r2SCAN+rVV10 gives monoclinic PtRhSe4 in C2/m, #12 a real part of the dielectric function at 633 nm of 7.0 and an ε2 at 633 nm of 19.

r2SCAN gives monoclinic AgBi(CO3)2 in C2/c, #15 a minimum C–O interatomic distance of 1.25 Å, a minimum Ag–O interatomic distance of 2.23 Å and a minimum Bi–O interatomic distance of 2.37 Å.

r2SCAN+rVV10 shifted to the HSE06 gap gives (H3O)2SiF6·2H2O in P21/c a direct-transition absorption onset at α = 1 × 10⁴ cm⁻¹ of 9.23 eV, a computed energy difference ΔE (absorption onset minus band gap) of 0.45 eV, a direct-transition absorption onset at α = 10 × 10⁴ cm⁻¹ of 10.18 eV, a 589 nm absorption coefficient due to k-conserving transitions of 0.00 per μm and an ideal solar cell efficiency for a 0.5 μm thick absorber with direct absorption only of 0.0 %.

r2SCAN gives tetragonal Y2PtAu3Ga4 in P-4m2, #115 an Y 4d partial density of states at the Fermi level per eV per Y atom of 0.84, a Pt 5d partial density of states at the Fermi level per eV per Pt atom of 0.43, an Au 5d partial density of states at the Fermi level per eV per Au atom of 0.12, a Ga 4s partial density of states at the Fermi level per eV per Ga atom of 0.046 and a Ga 4p partial density of states at the Fermi level per eV per Ga atom of 0.39.

r2SCAN gives triclinic Ni2GaSeS2 in P1, #1 an energy offset ΔE to the next same-spin valence band of 0.15 eV.

r2SCAN+U+rVV10 gives monoclinic Rb2CoBr2F2 in C2/m, #12 a Curie–Weiss temperature of 5.7 K.

r2SCAN+rVV10 predicts that trigonal TlInGeCl6 in P312, #149 has a Vzz(Ge) of 0.59 ×10²¹ V/m², a η of the EFG at Ge of 0.00, an absolute value of eQV_zz/h at the germanium nucleus of 2.79 MHz, a highest-frequency Ge NQR line of 0.465 MHz, a Vzz(Cl) of -9.82 ×10²¹ V/m² and a η of the EFG at Cl of 0.79.

r2SCAN+rVV10 gives Cu2Te3 in R-3m a Fermi-level DOS including spin-orbit effects of 0.57 per eV per atom.

r2SCAN+rVV10 gives monoclinic C12H10Cl2N6S2Zn in C2/c, #15 an average electron effective mass of 4.50 mₑ.

r2SCAN predicts that tetragonal ScGeTe in P4/nmm, #129 has an imaginary part of the interband dielectric function at 0.5 eV of 43, an imaginary part of the interband dielectric function at 0.75 eV of 21, an imaginary part of the interband dielectric function at 1 eV of 9.5, an imaginary part of the interband dielectric function at 1.25 eV of 15, an imaginary part of the interband dielectric function at 1.5 eV of 12 and an imaginary part of the interband dielectric function at 2 eV of 9.3.

r2SCAN gives BaAuSn4 in Cmcm an average Bader charge of Ba of 1.21 e, an average Bader charge of Au of -0.99 e and an average Bader charge of Sn of -0.06 e.

r2SCAN+rVV10 gives monoclinic KTlPu2Cl8 in P2/m, #10 a net magnetic moment μ of 0.83 μB/atom.

r2SCAN predicts that cubic Sc2PdPt in Fm-3m, #225 has a dip position in the reflection spectrum of 430 nm and a R_min at the reflectivity dip of 18 %.

r2SCAN gives hexagonal Mn4AuGaN2 in P-6m2, #187 a largest magnetic moment from the spin density integrated over an atomic sphere of 3.38 μB and a stabilization energy of the best altermagnetic state over the best competing magnetic state of -99 meV per magnetic atom.

r2SCAN gives rhombohedral Sc3Fe2Co7 in R-3m, #166 a density of states at the Fermi energy of 0.61 per eV per atom.

r2SCAN+rVV10 gives orthorhombic C2H7N7O3 in Fdd2, #43 an average electron effective mass of 5.70 mₑ.